At the Stillinger-Weber (force field) level, wurtzite ZnS in P63mc, #186 (under uniaxial strain of -4.5% in the [1-100] direction, other dimensions fixed) shows a strain energy of 20.90 meV per atom and a uniaxial normal stress (compression negative) of -9.323 GPa.